Computed values

| Crystal | Symmetry | Functional | Remark | Magnetic moment per atom [μB/atom] | experiment |
|---|---|---|---|---|---|
| rhombohedral Sb₂P₆TeO₂₃ | R3̄ | r²SCAN+rVV10 | - | 0.00 | - |
| Hf12O23 | Cm | r²SCAN | - | 0.00 | - |
| monoclinic TlGa₃B₄O₁₂ | P2₁/c | r²SCAN+rVV10 | - | 0.00 | - |
| Ag2ZnCl4 | Pnma | r²SCAN | - | 0.00 | - |
| orthorhombic AlFeMn₂Zr₂ | Cmcm | r²SCAN | - | 0.00 | - |
| monoclinic ordered K₁.₅Na₀.₅HfTe₃ | C2/m | r²SCAN+rVV10 | - | 0.00 | - |
| tetragonal NdLi₃OTeSe | P4/nmm | r²SCAN+rVV10 | 4f moments left out | 0.00 | - |
| tetragonal SiC | P4₂/mnm | HSE06 | - | 0.00 | - |
| Y3Cu5 | Cmcm | LDA | - | 0.00 | - |
| monoclinic ScPb₅KO₁₂ | Cm | r²SCAN+rVV10 | - | 0.00 | - |
| tetragonal Zr₇Ga₂N₇ | P4/nmm | r²SCAN | - | 0.00 | - |
| orthorhombic Bi₂O₃ | P2₁2₁2 | r²SCAN | - | 0.00 | - |
| tetragonal Sm₃Ge₆N₁₁ | P4bm | r²SCAN | 4f moments left out | 0.00 | - |
| Mg2RuH6 | Fm-3m | r²SCAN | - | 0.00 | - |
| triclinic Zn₁₄GdLiGe₁₆As₂₄P₈ | P1 | r²SCAN | the magnetic order is undecided | 0.11 | - |
| tetragonal NbTaSb | P4/nmm | r²SCAN | - | 0.00 | - |
| orthorhombic Al₁₅Ga₂Nb₅ | Cmmm | r²SCAN | - | 0.00 | - |
| hexagonal Zn₁₅Mo | P6̄m2 | r²SCAN+rVV10 | - | 0.00 | - |
| rhombohedral Rh | R3m | r²SCAN | - | 0.00 | - |
| tetragonal ZnBiO₂F | P4mm | r²SCAN+D4 | - | 0.00 | - |
| hexagonal Be₃Sc₂C₃ | P6₃/mcm | r²SCAN | - | 0.00 | - |
| CsLi3Ba3Pt3 | P4/nmm | r²SCAN+rVV10 | - | 0.00 | - |
| Cd5(SH)S4Br | Pmn21 | HSE06+D3 | - | 0.00 | - |
| trigonal Mg₁₃Sr₆Sb₁₃ | P3̄ | r²SCAN | - | 0.00 | - |
| Ti10Ge3Si3 | P-62m | r²SCAN | - | 0.00 | - |
| monoclinic TaHfLuO₆ | P2₁/c | HSE06 | - | 0.00 | - |
| trigonal Au₃Ta₈C₄ | P3̄m1 | r²SCAN | - | 0.00 | - |
| monoclinic MoTaAlO₆ | P2₁/c | r²SCAN+rVV10 | - | 0.00 | - |
| hexagonal Pd₂Ba₃ | P6₃/mmc | r²SCAN | - | 0.00 | - |
| tetragonal Ta₂O₅ | I4̄ | HSE06 | - | 0.00 | - |
| Ni2MnGa | Fm-3m | r²SCAN | - | 1.20 | saturation moment per atom = 1.05 μB |
| hexagonal CoSc₆Te₂ | P6̄2m | r²SCAN | - | 0.00 | - |